Simulation summary

hexagonal LaYH$_6$O$_6$ (P$\bar{6}$) was studied in SevenNet-0 (machine-learned potential) (remark: doubtful: the cell and its end members may not have kept one structure), where its mixing enthalpy with respect to P63/m YH$_3$O$_3$ and P63/m LaH$_3$O$_3$ equals 8.768 meV atom⁻¹.